Simulation summary

At the r2SCAN+rVV10 level, a free-standing (011) film of 8 cation layers cut from polar orthorhombic (Pca21) Hf0.5Zr0.5O2 (polar axis c, Hf and Zr in alternate planes, with 2 × (F⁻ added on the positive face and O replaced by F on the negative face) per 37 Å² cell, faces named by its polarization as cut) (remark: not checked against measurements) shows a relative energy of the parent bulk polymorph, referenced to bulk monoclinic P21/c of 38.7 meV per cation.